DFT results

According to DFT-r2SCAN, PbHgSe2 [P3m1] has an E_form of -0.35 eV atom⁻¹.
At the AM05 level, Ba3Zn2Sb4 [C2/m] shows an E_form of -0.76 eV atom⁻¹.
According to DFT-PBEsol, Ca4SnAs [P4/mmm] has an E_form of -0.79 eV atom⁻¹.
At the DFT-r2SCAN level, ordered Sr0.25Ca0.75Sb2 [Cm] shows an E_form of -0.74 eV atom⁻¹.